Computed values

Mo(110), with half a layer of O in threefold hollows (2×1), C atom (bonded to 2 H and 2 C; one of 2 alike) of intact adsorbed (benzene)(1,3-cyclohexadiene)ruthenium, coverage 0.89 per nm² | PBEsol ΔSCF on r2SCAN+rVV10 geometries (remark: not checked against measurements; partly dissociated, with a bond stretched by over 18%; at best metastable, as a reacted form is lower; the hole is probably overscreened in this small cell; a charge-transfer final state, so the main line may lie higher) | core-level C 1s binding-energy shift (relative to C bonded to 2 H and 2 C in gaseous Ru(C6H6)(chd), after adding the adsorbate-free surface's work function): 0.35 eV
wurtzite ZnO (P63mc), As on Zn's site, charge +1, no free-carrier scattering, 1e20 defects/cm³ | PBEsol (partly with r2SCAN force constants) + T-matrix and Boltzmann transport (remark: the same calculation in r2SCAN missed its lab check on dopants that give free carriers; rough, as an atom is too loosely held to be harmonic; rough, as it relaxed to another structure than r2SCAN's; that move may be an artifact of one k-point) | mean inverse phonon lifetime at 1.5 THz from the defect mass difference alone: 0.024 ns⁻¹ | mean inverse phonon lifetime at 2 THz from the defect mass difference alone: 0.10 ns⁻¹ | mean inverse phonon lifetime at 3 THz from the defect mass difference alone: 1.3 ns⁻¹ | mean inverse phonon lifetime at 4 THz from the defect mass difference alone: 1.4 ns⁻¹